First-principles data

Compound & Symmetry & Case & Functional & Remark & Result \\
\hline
cubic OsAl & Pm-3m & freestanding 0.64-nm-thick (110)-oriented thin film, number of atomic layers: 3, T: 300 K, transport axis: [001] & r2SCAN & not checked against measurements & Sharvin conductance per unit width with E$_{F}$ shifted by -0.2 eV 8.52 G₀/nm; Sharvin conductance per unit width with E$_{F}$ shifted by -0.1 eV 8.43 G₀/nm; Sharvin conductance per unit width with E$_{F}$ shifted by +0.1 eV 9.55 G₀/nm; Sharvin conductance per unit width with E$_{F}$ shifted by +0.2 eV 8.14 G₀/nm \\
CoSi & P213 & free-standing 1.86 nm thick (110) film, 36 atomic layers, both faces Si-terminated and cut 0.58 Å above the next Co/Si layer, 300 K, current along [1-10] & RPBE on rescaled r²SCAN geometries & not checked against measurements; functionals differ widely on its moments & ballistic conductance per unit width G/W 4.63 G₀/nm; ballistic conductance normalised to cross-sectional area 0.190 ×10¹⁵ S/m²; specific ballistic conductance (G/A) divided by its bulk value 2.52; conductivity ratio σ/σ$_{bulk}$ assuming equal, constant relaxation times 1.93; G↑/(G↑ + G↓) in the ballistic limit (↑ = majority spin) 63 % \\
Ru & P63/mmc & free-standing 0.68 nm thick (11-20) film, 5 atomic layers, with 5 O atoms/nm² adsorbed in an ordered layer on the top face, 300 K, current along [0001] & r2SCAN & not checked against measurements; magnetic here, unlike the bulk, perhaps spuriously; functionals differ widely on its moments & Sharvin conductance per unit width with E$_{F}$ shifted by -0.2 eV 7.52 G₀/nm; Sharvin conductance per unit width with E$_{F}$ shifted by -0.1 eV 7.22 G₀/nm; Sharvin conductance per unit width with E$_{F}$ shifted by +0.1 eV 7.21 G₀/nm; Sharvin conductance per unit width with E$_{F}$ shifted by +0.2 eV 6.46 G₀/nm \\
tetragonal tantalum phosphide & I4$_{1}$md & freestanding 1.14-nm-thick (001)-oriented thin film, asymmetric slab of 8 atomic layers, ordered F adlayer (9 atoms/nm²) on the Ta-terminated top surface, 300 K, transport along the lower-conductivity in-plane <100> direction & PBEsol on rescaled r²SCAN geometries & not checked against measurements & ballistic conductance per unit width G/W 3.62 G₀/nm; ballistic conductance normalised to cross-sectional area 0.247 ×10¹⁵ S/m²; specific ballistic conductance (G/A) divided by its bulk value 4.86; conductivity ratio σ/σ$_{bulk}$ assuming equal, constant relaxation times 3.15 \\
cubic gold & Fm-3m & freestanding 1.19-nm-thick (111)-oriented thin film, 5-atomic-layer slab, ordered Cl adsorption on the top side at a coverage of 6.8 × 10¹⁴ atoms/cm², conduction along [10-1] at 300 K & PBEsol + non-self-consistent spin-orbit coupling on rescaled r²SCAN geometries & not checked against measurements; the adsorbed atoms are so close that they probably repel and overlap & ballistic conductance per unit width G/W 10.2 G₀/nm; ballistic conductance normalised to cross-sectional area 0.672 ×10¹⁵ S/m²; specific ballistic conductance (G/A) divided by its bulk value 0.733; conductivity ratio σ/σ$_{bulk}$ assuming equal, constant relaxation times 0.515; ballistic conductance ratio G/G$_{clean}$ (same crystallographic direction) 0.713 \\
tetragonal Ru$_{2}$Al$_{3}$ & I4/mmm & freestanding 1.43-nm-thick (001)-oriented thin film, atomic layers: 10, termination: Al on Ru (both faces), unrelaxed first interlayer spacing: 1.26 Å, temperature: 300 K, current direction: [010] & RPBE on rescaled r²SCAN geometries & not checked against measurements & Sharvin conductance per unit width with E$_{F}$ shifted by -0.2 eV 10.1 G₀/nm; Sharvin conductance per unit width with E$_{F}$ shifted by -0.1 eV 9.43 G₀/nm; Sharvin conductance per unit width with E$_{F}$ shifted by +0.1 eV 8.47 G₀/nm; Sharvin conductance per unit width with E$_{F}$ shifted by +0.2 eV 7.99 G₀/nm \\
tetragonal Al$_{3}$Hf & I4/mmm & freestanding 1.11-nm-thick (001)-oriented thin film, tI8 D0₂₂ lattice, 5 layers thick, both surfaces Al-terminated, at 300 K, conduction along [110] & PBEsol on rescaled r²SCAN geometries & not checked against measurements & Sharvin conductance per unit width with E$_{F}$ shifted by -0.2 eV 6.22 G₀/nm; Sharvin conductance per unit width with E$_{F}$ shifted by -0.1 eV 6.29 G₀/nm; Sharvin conductance per unit width with E$_{F}$ shifted by +0.1 eV 6.78 G₀/nm; Sharvin conductance per unit width with E$_{F}$ shifted by +0.2 eV 5.84 G₀/nm \\
W2N & I41/amd & free-standing 0.64 nm thick (100) film, 3 atomic layers, 300 K, current along [001] & PBEsol on rescaled r²SCAN geometries & not checked against measurements & Sharvin conductance per unit width with E$_{F}$ shifted by -0.2 eV 3.95 G₀/nm; Sharvin conductance per unit width with E$_{F}$ shifted by -0.1 eV 4.57 G₀/nm; Sharvin conductance per unit width with E$_{F}$ shifted by +0.1 eV 4.22 G₀/nm; Sharvin conductance per unit width with E$_{F}$ shifted by +0.2 eV 5.24 G₀/nm \\
AuAl2 & Fm-3m & free-standing 2.97 nm thick (110) film, 14 atomic layers, 300 K, current along [1-10] & RPBE on rescaled r²SCAN geometries & not checked against measurements & ballistic conductance per unit width G/W 24.7 G₀/nm; ballistic conductance normalised to cross-sectional area 0.634 ×10¹⁵ S/m²; specific ballistic conductance (G/A) divided by its bulk value 0.907; conductivity ratio σ/σ$_{bulk}$ assuming equal, constant relaxation times 0.775 \\
cubic iridium & Fm-3m & freestanding 3.11-nm-thick (111)-oriented thin film, 14-atomic-layer slab, ordered F adsorption on the top side at a coverage of 7.8 × 10¹⁴ atoms/cm², conduction along [10-1] at 300 K & PBEsol + non-self-consistent spin-orbit coupling on rescaled r²SCAN geometries & not checked against measurements & ballistic conductance per unit width G/W 55.6 G₀/nm; ballistic conductance normalised to cross-sectional area 1.39 ×10¹⁵ S/m²; specific ballistic conductance (G/A) divided by its bulk value 0.716; conductivity ratio σ/σ$_{bulk}$ assuming equal, constant relaxation times 0.521; ballistic conductance ratio G/G$_{clean}$ (same crystallographic direction) 0.821 \\
CuAl2 & I4/mcm & free-standing 1.1 nm thick (100) film, 11 atomic layers, both faces Al-terminated and cut 1.09 Å above the next Al layer, with 3.5 H atoms/nm² adsorbed in an ordered layer on the top face, 300 K, current along [010] & r2SCAN & not checked against measurements; partly reconstructed from the ideal cut & Sharvin conductance per unit width with E$_{F}$ shifted by -0.2 eV 9.46 G₀/nm; Sharvin conductance per unit width with E$_{F}$ shifted by -0.1 eV 10.1 G₀/nm; Sharvin conductance per unit width with E$_{F}$ shifted by +0.1 eV 8.90 G₀/nm; Sharvin conductance per unit width with E$_{F}$ shifted by +0.2 eV 9.29 G₀/nm \\
Ta2N & P-3m1 & free-standing 1.47 nm thick (0001) film, 9 atomic layers, both faces Ta-terminated and cut 1.26 Å above the next N layer, 300 K, current along [1-100] & PBEsol on rescaled r²SCAN geometries & not checked against measurements & ballistic conductance per unit width G/W 10.2 G₀/nm; ballistic conductance normalised to cross-sectional area 0.543 ×10¹⁵ S/m²; specific ballistic conductance (G/A) divided by its bulk value 0.778; conductivity ratio σ/σ$_{bulk}$ assuming equal, constant relaxation times 0.570 \\
Re & P63/mmc & free-standing 0.89 nm thick (0001) film, 4 atomic layers, 300 K, current along [11-20] & PBEsol on rescaled r²SCAN geometries & not checked against measurements & Sharvin conductance per unit width with E$_{F}$ shifted by -0.2 eV 16.9 G₀/nm; Sharvin conductance per unit width with E$_{F}$ shifted by -0.1 eV 15.9 G₀/nm; Sharvin conductance per unit width with E$_{F}$ shifted by +0.1 eV 12.5 G₀/nm; Sharvin conductance per unit width with E$_{F}$ shifted by +0.2 eV 12.3 G₀/nm \\
hexagonal cobalt & P6$_{3}$/mmc & freestanding 0.79-nm-thick (0001)-oriented thin film, 4-atomic-layer slab, ordered Cl adsorption on the top side at a coverage of 9.6 × 10¹⁴ atoms/cm², conduction along [11-20] at 300 K & r²SCAN on rescaled PBEsol geometries & not checked against measurements; a lower magnetic state may have been missed; the adsorbed atoms are so close that they probably repel and overlap & ballistic conductance per unit width G/W 8.35 G₀/nm; ballistic conductance normalised to cross-sectional area 0.809 ×10¹⁵ S/m²; specific ballistic conductance (G/A) divided by its bulk value 0.763; conductivity ratio σ/σ$_{bulk}$ assuming equal, constant relaxation times 0.708; G↑/(G↑ + G↓) in the ballistic limit (↑ = majority spin) 54 %; ballistic conductance ratio G/G$_{clean}$ (same crystallographic direction) 0.779 \\
tetragonal ditantalum silicide & I4/mcm & freestanding 0.72-nm-thick (100)-oriented thin film, 7 atomic layers thick, Si-terminated top and bottom, current in the [001] direction at 300 K & r2SCAN & not checked against measurements & ballistic conductance per unit width G/W 7.83 G₀/nm; ballistic conductance normalised to cross-sectional area 0.843 ×10¹⁵ S/m²; specific ballistic conductance (G/A) divided by its bulk value 1.63; conductivity ratio σ/σ$_{bulk}$ assuming equal, constant relaxation times 1.75 \\
hexagonal tungsten carbide & P-6m2 & freestanding 0.71-nm-thick (0001)-oriented thin film, conduction along [11-20] at 300 K, ordered array of 6.8 chlorine adatoms per nm² on the upper face of 5 atomic layers ending in tungsten on both sides & PBEsol on rescaled r²SCAN geometries & not checked against measurements; the adsorbed atoms are so close that they probably repel and overlap & ballistic conductance per unit width G/W 5.42 G₀/nm; ballistic conductance normalised to cross-sectional area 0.594 ×10¹⁵ S/m²; specific ballistic conductance (G/A) divided by its bulk value 1.96; conductivity ratio σ/σ$_{bulk}$ assuming equal, constant relaxation times 1.33; ballistic conductance ratio G/G$_{clean}$ (same crystallographic direction) 0.941 \\
tetragonal niobium arsenide & I4$_{1}$md & freestanding 0.69-nm-thick (100)-oriented thin film, 4-atomic-layer slab, ordered Cl adsorption on the top side at a coverage of 2.4 × 10¹⁴ atoms/cm², conduction along [001] at 300 K & r2SCAN & not checked against measurements; a slightly lower magnetic state may exist & ballistic conductance per unit width G/W 1.33 G₀/nm; ballistic conductance normalised to cross-sectional area 0.148 ×10¹⁵ S/m²; specific ballistic conductance (G/A) divided by its bulk value 7.15; conductivity ratio σ/σ$_{bulk}$ assuming equal, constant relaxation times 4.49 \\
TaN & Fm-3m & free-standing 1.1 nm thick (100) film, 5 atomic layers, 300 K, current along [001] & PBEsol on rescaled r²SCAN geometries & not checked against measurements & ballistic conductance per unit width G/W 14.4 G₀/nm; ballistic conductance normalised to cross-sectional area 1.02 ×10¹⁵ S/m²; specific ballistic conductance (G/A) divided by its bulk value 0.680; conductivity ratio σ/σ$_{bulk}$ assuming equal, constant relaxation times 0.469 \\
cubic Al$_{2}$Sc & Fd-3m & freestanding 1.96-nm-thick (111)-oriented thin film, atomic layers: 17, termination: Al on Sc (both faces), unrelaxed first interlayer spacing: 1.64 Å, temperature: 300 K, current direction: [1-21] & PBEsol on rescaled r²SCAN geometries & not checked against measurements & ballistic conductance per unit width G/W 10.6 G₀/nm; ballistic conductance normalised to cross-sectional area 0.418 ×10¹⁵ S/m²; specific ballistic conductance (G/A) divided by its bulk value 0.765; conductivity ratio σ/σ$_{bulk}$ assuming equal, constant relaxation times 0.657 \\
Cu2Al3 & P-3m1 & free-standing 0.41 nm thick (11-20) film, 2 atomic layers, 300 K, current along [0001] & PBEsol on rescaled r²SCAN geometries & not checked against measurements & ballistic conductance per unit width G/W 3.76 G₀/nm; ballistic conductance normalised to cross-sectional area 0.711 ×10¹⁵ S/m²; specific ballistic conductance (G/A) divided by its bulk value 1.24; conductivity ratio σ/σ$_{bulk}$ assuming equal, constant relaxation times 1.19 \\
cubic triniobium aluminide & Pm-3n & freestanding 0.98-nm-thick (100)-oriented thin film, 7 atomic planes ending in Al/Nb at each surface, along whichever <100> direction in the film plane conducts better, 300 K & PBEsol on rescaled r²SCAN geometries & not checked against measurements; functionals differ widely on its moments & Sharvin conductance per unit width with E$_{F}$ shifted by -0.2 eV 5.57 G₀/nm; Sharvin conductance per unit width with E$_{F}$ shifted by -0.1 eV 6.05 G₀/nm; Sharvin conductance per unit width with E$_{F}$ shifted by +0.1 eV 4.93 G₀/nm; Sharvin conductance per unit width with E$_{F}$ shifted by +0.2 eV 5.02 G₀/nm \\
cubic nickel & Fm-3m & freestanding 1.21-nm-thick (100)-oriented thin film, number of atomic layers: 7, T: 300 K, transport axis: [001] & PBEsol & not checked against measurements & ballistic conductance per unit width G/W 26.0 G₀/nm; ballistic conductance normalised to cross-sectional area 1.66 ×10¹⁵ S/m²; specific ballistic conductance (G/A) divided by its bulk value 0.856; conductivity ratio σ/σ$_{bulk}$ assuming equal, constant relaxation times 0.828; G↑/(G↑ + G↓) in the ballistic limit (↑ = majority spin) 31 % \\
cubic metallic rhodium & Fm-3m & freestanding 2.96-nm-thick (110)-oriented thin film, number of atomic layers: 22, T: 300 K, transport axis: [001] & PBEsol + non-self-consistent spin-orbit coupling on rescaled r²SCAN geometries & not checked against measurements; functionals differ widely on its moments & Sharvin conductance per unit width with E$_{F}$ shifted by -0.2 eV 46.0 G₀/nm; Sharvin conductance per unit width with E$_{F}$ shifted by -0.1 eV 48.5 G₀/nm; Sharvin conductance per unit width with E$_{F}$ shifted by +0.1 eV 54.2 G₀/nm; Sharvin conductance per unit width with E$_{F}$ shifted by +0.2 eV 58.6 G₀/nm \\
hexagonal tantalum disilicide & P6$_{2}$22 & freestanding 1.75-nm-thick (0001)-oriented thin film, number of atomic layers: 8, T: 300 K, transport axis: [11-20] & r2SCAN & not checked against measurements & Sharvin conductance per unit width with E$_{F}$ shifted by -0.2 eV 10.2 G₀/nm; Sharvin conductance per unit width with E$_{F}$ shifted by -0.1 eV 11.1 G₀/nm; Sharvin conductance per unit width with E$_{F}$ shifted by +0.1 eV 10.5 G₀/nm; Sharvin conductance per unit width with E$_{F}$ shifted by +0.2 eV 10.5 G₀/nm \\
Pt & Fm-3m & free-standing 0.68 nm thick (111) film, 3 atomic layers, with 7.5 F atoms/nm² adsorbed in an ordered layer on the top face, 300 K, current along [1-21] & PBEsol & not checked against measurements & ballistic conductance per unit width G/W 14.3 G₀/nm; ballistic conductance normalised to cross-sectional area 1.63 ×10¹⁵ S/m²; specific ballistic conductance (G/A) divided by its bulk value 0.754; conductivity ratio σ/σ$_{bulk}$ assuming equal, constant relaxation times 0.630; ballistic conductance ratio G/G$_{clean}$ (same crystallographic direction) 0.904 \\
tetragonal zirconium trialuminide & I4/mmm & freestanding 2.8-nm-thick (001)-oriented thin film, D0₂₃-type film of 19 atomic planes, Al termination on both sides, surface cut 2.14 Å above the first Al/Zr plane beneath, T = 300 K, I ∥ [010] & PBEsol on rescaled r²SCAN geometries & not checked against measurements & ballistic conductance per unit width G/W 16.8 G₀/nm; ballistic conductance normalised to cross-sectional area 0.467 ×10¹⁵ S/m²; specific ballistic conductance (G/A) divided by its bulk value 1.06; conductivity ratio σ/σ$_{bulk}$ assuming equal, constant relaxation times 0.957 \\
hexagonal Al$_{3}$Ir & P6$_{3}$/mmc & freestanding 0.77-nm-thick (0001)-oriented thin film, 6 atomic planes, both surfaces ending in Al 1.32 Å above the adjacent Al/Ir plane as cut, [11-20] transport direction, at 300 K & RPBE on rescaled r²SCAN geometries & not checked against measurements & Sharvin conductance per unit width with E$_{F}$ shifted by -0.2 eV 5.23 G₀/nm; Sharvin conductance per unit width with E$_{F}$ shifted by -0.1 eV 5.80 G₀/nm; Sharvin conductance per unit width with E$_{F}$ shifted by +0.1 eV 5.06 G₀/nm; Sharvin conductance per unit width with E$_{F}$ shifted by +0.2 eV 4.64 G₀/nm \\